ordered Mg0.5Zn0.5Se (space group R3m), hole-type charge carriers / r²SCAN with spin–orbit coupling / Seebeck coefficient at 600 K (doping 1e+18 per cm³) 645 μV/K / Seebeck coefficient at 600 K (doping 1e+19 per cm³) 448 μV/K / Seebeck coefficient at 600 K (doping 1e+20 per cm³) 258 μV/K / Seebeck coefficient at 600 K (doping 1e+21 per cm³) 108 μV/K
Sr2MgB2O6 (space group R-3m), hole-type charge carriers / r²SCAN with spin–orbit coupling / Seebeck coefficient at 600 K (doping 1e+18 per cm³) 646 μV/K / Seebeck coefficient at 600 K (doping 1e+19 per cm³) 448 μV/K / Seebeck coefficient at 600 K (doping 1e+20 per cm³) 255 μV/K / Seebeck coefficient at 600 K (doping 1e+21 per cm³) 97 μV/K
ZnBiO2F (space group P4mm), electron transport / HSE06 with spin–orbit coupling / Seebeck coefficient at 600 K (doping 1e+18 per cm³) -489 μV/K / Seebeck coefficient at 600 K (doping 1e+19 per cm³) -292 μV/K / Seebeck coefficient at 600 K (doping 1e+20 per cm³) -114 μV/K
Bi3InTa4O16 (space group P1), electrons / HSE06 with spin–orbit coupling / Seebeck coefficient at 600 K (doping 1e+18 per cm³) -699 μV/K / Seebeck coefficient at 600 K (doping 1e+19 per cm³) -501 μV/K / Seebeck coefficient at 600 K (doping 1e+20 per cm³) -303 μV/K / Seebeck coefficient at 600 K (doping 1e+21 per cm³) -110 μV/K
vacancy-ordered double perovskite cesium hexachlorotitanate, electron transport / HSE06 with spin–orbit coupling / Seebeck coefficient at 600 K (doping 1e+18 per cm³) -800 μV/K / Seebeck coefficient at 600 K (doping 1e+19 per cm³) -601 μV/K / Seebeck coefficient at 600 K (doping 1e+20 per cm³) -403 μV/K / Seebeck coefficient at 600 K (doping 1e+21 per cm³) -206 μV/K
MoTmO4Cl (space group C2/m), hole-type charge carriers / r²SCAN with spin–orbit coupling / Seebeck coefficient at 600 K (doping 1e+18 per cm³) 750 μV/K / Seebeck coefficient at 600 K (doping 1e+19 per cm³) 551 μV/K / Seebeck coefficient at 600 K (doping 1e+20 per cm³) 352 μV/K / Seebeck coefficient at 600 K (doping 1e+21 per cm³) 144 μV/K
SrTiB2O6 (space group R-3), electron transport / HSE06 with spin–orbit coupling / Seebeck coefficient at 600 K (doping 1e+18 per cm³) -794 μV/K / Seebeck coefficient at 600 K (doping 1e+19 per cm³) -595 μV/K / Seebeck coefficient at 600 K (doping 1e+20 per cm³) -398 μV/K / Seebeck coefficient at 600 K (doping 1e+21 per cm³) -212 μV/K
cubic tin dioxide (space group Pa-3), electron transport / HSE06 with spin–orbit coupling / Seebeck coefficient at 600 K (doping 1e+18 per cm³) -373 μV/K / Seebeck coefficient at 600 K (doping 1e+19 per cm³) -186 μV/K / Seebeck coefficient at 600 K (doping 1e+20 per cm³) -57 μV/K
YMgScS4 (space group Imma), holes / r²SCAN with spin–orbit coupling / Seebeck coefficient at 600 K (doping 1e+18 per cm³) 695 μV/K / Seebeck coefficient at 600 K (doping 1e+19 per cm³) 497 μV/K / Seebeck coefficient at 600 K (doping 1e+20 per cm³) 305 μV/K / Seebeck coefficient at 600 K (doping 1e+21 per cm³) 140 μV/K
half-Heusler BiNiY (space group F-43m), hole-type charge carriers / HSE06 with spin–orbit coupling / Seebeck coefficient at 600 K (doping 1e+18 per cm³) 11 μV/K / Seebeck coefficient at 600 K (doping 1e+19 per cm³) 87 μV/K / Seebeck coefficient at 600 K (doping 1e+20 per cm³) 120 μV/K
AlScCO (space group P6_3mc), electron transport / HSE06 with spin–orbit coupling / Seebeck coefficient at 600 K (doping 1e+18 per cm³) -679 μV/K / Seebeck coefficient at 600 K (doping 1e+19 per cm³) -481 μV/K / Seebeck coefficient at 600 K (doping 1e+20 per cm³) -288 μV/K / Seebeck coefficient at 600 K (doping 1e+21 per cm³) -124 μV/K
Sr7SnB6O18 (space group R-3), electron transport / r²SCAN with spin–orbit coupling / Seebeck coefficient at 600 K (doping 1e+18 per cm³) -528 μV/K / Seebeck coefficient at 600 K (doping 1e+19 per cm³) -331 μV/K / Seebeck coefficient at 600 K (doping 1e+20 per cm³) -150 μV/K / Seebeck coefficient at 600 K (doping 1e+21 per cm³) -29 μV/K
minyulite (KAl2(PO4)2F·4H2O), electron transport / HSE06 with spin–orbit coupling / Seebeck coefficient at 600 K (doping 1e+18 per cm³) -506 μV/K / Seebeck coefficient at 600 K (doping 1e+19 per cm³) -310 μV/K / Seebeck coefficient at 600 K (doping 1e+20 per cm³) -134 μV/K
Rb2CO3 (space group P21/c), holes / HSE06 with spin–orbit coupling (remark: The holes are so heavy that they may hop rather than move in bands, which the calculation assumes) / Seebeck coefficient at 600 K (doping 1e+18 per cm³) 816 μV/K / Seebeck coefficient at 600 K (doping 1e+19 per cm³) 618 μV/K / Seebeck coefficient at 600 K (doping 1e+20 per cm³) 419 μV/K / Seebeck coefficient at 600 K (doping 1e+21 per cm³) 218 μV/K
KAlMo2O8 (potassium aluminum molybdate) (space group P-3m1), hole-type charge carriers / HSE06 with spin–orbit coupling / Seebeck coefficient at 600 K (doping 1e+18 per cm³) 766 μV/K / Seebeck coefficient at 600 K (doping 1e+19 per cm³) 567 μV/K / Seebeck coefficient at 600 K (doping 1e+20 per cm³) 371 μV/K / Seebeck coefficient at 600 K (doping 1e+21 per cm³) 188 μV/K
C16H8Cl2Cu2N4O2 (space group P-1), electron transport / r²SCAN with spin–orbit coupling (remark: The undoped crystal's own electrons and holes change the coefficient by 10 μV/K or more up to 10¹⁹ per cm³ at 300 K, up to 10²⁰ at 600 K and up to 10²¹ at 900 K, and the second set's often at heavier doping and lower temperature too. Those values, of which some even have their sign reversed, hang on the gap, and on giving electrons and holes the same relaxation time. r2SCAN usually makes a gap too narrow. HSE06 gives these bands a gap of 0.80 eV; The electrons are so heavy that they may hop rather than move in bands, which the calculation assumes) / Seebeck coefficient at 600 K (doping 1e+18 per cm³) 94 μV/K / Seebeck coefficient at 600 K (doping 1e+19 per cm³) 82 μV/K / Seebeck coefficient at 600 K (doping 1e+20 per cm³) -26 μV/K / Seebeck coefficient at 600 K (doping 1e+21 per cm³) -95 μV/K
Sr2ZnSbN (space group P21/m), holes / HSE06 with spin–orbit coupling / Seebeck coefficient at 600 K (doping 1e+18 per cm³) 495 μV/K / Seebeck coefficient at 600 K (doping 1e+19 per cm³) 301 μV/K / Seebeck coefficient at 600 K (doping 1e+20 per cm³) 136 μV/K
Rh2BaGe2 (space group I4/mmm), hole-type charge carriers / HSE06 with spin–orbit coupling / Seebeck coefficient at 600 K (doping 1e+18 per cm³) 2 μV/K / Seebeck coefficient at 600 K (doping 1e+19 per cm³) 2 μV/K / Seebeck coefficient at 600 K (doping 1e+20 per cm³) 2 μV/K / Seebeck coefficient at 600 K (doping 1e+21 per cm³) 3 μV/K
SrBi2Ta2O9 (space group Aea2), holes / r²SCAN with spin–orbit coupling / Seebeck coefficient at 600 K (doping 1e+18 per cm³) 804 μV/K / Seebeck coefficient at 600 K (doping 1e+19 per cm³) 606 μV/K / Seebeck coefficient at 600 K (doping 1e+20 per cm³) 407 μV/K / Seebeck coefficient at 600 K (doping 1e+21 per cm³) 208 μV/K
VNbO5 (space group P4/nmm), hole-type charge carriers / HSE06 with spin–orbit coupling / Seebeck coefficient at 600 K (doping 1e+18 per cm³) 805 μV/K / Seebeck coefficient at 600 K (doping 1e+19 per cm³) 607 μV/K / Seebeck coefficient at 600 K (doping 1e+20 per cm³) 409 μV/K / Seebeck coefficient at 600 K (doping 1e+21 per cm³) 215 μV/K
RuNbSb half-Heusler, hole-type charge carriers / r²SCAN with spin–orbit coupling (remark: The undoped crystal's own electrons and holes change the coefficient by 10 μV/K or more up to 10¹⁸ per cm³ at 600 K and up to 10¹⁹ at 900 K, and the second set's often at heavier doping and lower temperature too. Those values, of which some even have their sign reversed, hang on the gap, and on giving electrons and holes the same relaxation time. HSE06 gives these bands a gap of 1.00 eV) / Seebeck coefficient at 600 K (doping 1e+18 per cm³) 327 μV/K / Seebeck coefficient at 600 K (doping 1e+19 per cm³) 509 μV/K / Seebeck coefficient at 600 K (doping 1e+20 per cm³) 321 μV/K / Seebeck coefficient at 600 K (doping 1e+21 per cm³) 145 μV/K
BaAs2P (space group C2/m), electrons / HSE06 with spin–orbit coupling / Seebeck coefficient at 600 K (doping 1e+18 per cm³) -516 μV/K / Seebeck coefficient at 600 K (doping 1e+19 per cm³) -319 μV/K / Seebeck coefficient at 600 K (doping 1e+20 per cm³) -138 μV/K / Seebeck coefficient at 600 K (doping 1e+21 per cm³) -62 μV/K
AsP3 (space group Cm), electrons / HSE06 with spin–orbit coupling / Seebeck coefficient at 600 K (doping 1e+18 per cm³) -512 μV/K / Seebeck coefficient at 600 K (doping 1e+19 per cm³) -403 μV/K / Seebeck coefficient at 600 K (doping 1e+20 per cm³) -218 μV/K / Seebeck coefficient at 600 K (doping 1e+21 per cm³) -78 μV/K
Sn2Na3ClF6 (space group R-3c), electron transport / HSE06 with spin–orbit coupling / Seebeck coefficient at 600 K (doping 1e+18 per cm³) -651 μV/K / Seebeck coefficient at 600 K (doping 1e+19 per cm³) -453 μV/K / Seebeck coefficient at 600 K (doping 1e+20 per cm³) -255 μV/K / Seebeck coefficient at 600 K (doping 1e+21 per cm³) -82 μV/K
HoP5 (space group P21/m), holes / HSE06 / Seebeck coefficient at 600 K (doping 1e+18 per cm³) 548 μV/K / Seebeck coefficient at 600 K (doping 1e+19 per cm³) 364 μV/K / Seebeck coefficient at 600 K (doping 1e+20 per cm³) 189 μV/K / Seebeck coefficient at 600 K (doping 1e+21 per cm³) 89 μV/K
Mg6Ge2Si (space group Immm), electrons / r²SCAN with spin–orbit coupling (remark: The undoped crystal's own electrons and holes change the coefficient by 10 μV/K or more up to 10¹⁹ per cm³ at 600 K and up to 10¹⁹ at 900 K, and the second set's often at heavier doping and lower temperature too. Those values hang on the gap, and on giving electrons and holes the same relaxation time. r2SCAN usually makes a gap too narrow. HSE06 gives these bands a gap of 0.47 eV) / Seebeck coefficient at 600 K (doping 1e+18 per cm³) -214 μV/K / Seebeck coefficient at 600 K (doping 1e+19 per cm³) -319 μV/K / Seebeck coefficient at 600 K (doping 1e+20 per cm³) -158 μV/K / Seebeck coefficient at 600 K (doping 1e+21 per cm³) -64 μV/K
GeAs2 (space group Pbam), electrons / r²SCAN with spin–orbit coupling (remark: The undoped crystal's own electrons and holes change the coefficient by 10 μV/K or more up to 10¹⁸ per cm³ at 900 K, and the second set's often at heavier doping and lower temperature too. Those values hang on the gap, and on giving electrons and holes the same relaxation time. r2SCAN usually makes a gap too narrow. HSE06 gives these bands a gap of 1.24 eV) / Seebeck coefficient at 600 K (doping 1e+18 per cm³) -546 μV/K / Seebeck coefficient at 600 K (doping 1e+19 per cm³) -355 μV/K / Seebeck coefficient at 600 K (doping 1e+20 per cm³) -198 μV/K / Seebeck coefficient at 600 K (doping 1e+21 per cm³) -83 μV/K
GaTi3C2 (space group P6_3/mmc), hole-type charge carriers / r²SCAN with spin–orbit coupling (remark: The undoped crystal's own electrons and holes change the coefficient by 10 μV/K or more up to 10²¹ per cm³ at 300 K, up to 10²¹ at 600 K and up to 10²¹ at 900 K, and the second set's often at heavier doping and lower temperature too. Those values hang on the overlap, and on giving electrons and holes the same relaxation time. r2SCAN can close a real gap. HSE06 gives these bands no gap) / Seebeck coefficient at 600 K (doping 1e+18 per cm³) 21 μV/K / Seebeck coefficient at 600 K (doping 1e+19 per cm³) 21 μV/K / Seebeck coefficient at 600 K (doping 1e+20 per cm³) 21 μV/K / Seebeck coefficient at 600 K (doping 1e+21 per cm³) 19 μV/K
ordered ZnSn0.5Ge0.5N2 (space group Pmn2_1), electron transport / r²SCAN with spin–orbit coupling / Seebeck coefficient at 600 K (doping 1e+18 per cm³) -334 μV/K / Seebeck coefficient at 600 K (doping 1e+19 per cm³) -155 μV/K / Seebeck coefficient at 600 K (doping 1e+20 per cm³) -50 μV/K
wurtz-stannite CdCu2SiSe4, electron transport / HSE06 with spin–orbit coupling / Seebeck coefficient at 600 K (doping 1e+18 per cm³) -338 μV/K / Seebeck coefficient at 600 K (doping 1e+19 per cm³) -158 μV/K / Seebeck coefficient at 600 K (doping 1e+20 per cm³) -50 μV/K
Lu2Ti2O7 (lutetium titanate) (space group C2/m), electron transport / HSE06 with spin–orbit coupling (remark: The electrons are so heavy that they may hop rather than move in bands, which the calculation assumes) / Seebeck coefficient at 600 K (doping 1e+18 per cm³) -847 μV/K / Seebeck coefficient at 600 K (doping 1e+19 per cm³) -648 μV/K / Seebeck coefficient at 600 K (doping 1e+20 per cm³) -450 μV/K / Seebeck coefficient at 600 K (doping 1e+21 per cm³) -252 μV/K
WY2Ba3O9 (space group P-3m1), electron transport / HSE06 with spin–orbit coupling / Seebeck coefficient at 600 K (doping 1e+18 per cm³) -722 μV/K / Seebeck coefficient at 600 K (doping 1e+19 per cm³) -524 μV/K / Seebeck coefficient at 600 K (doping 1e+20 per cm³) -332 μV/K / Seebeck coefficient at 600 K (doping 1e+21 per cm³) -153 μV/K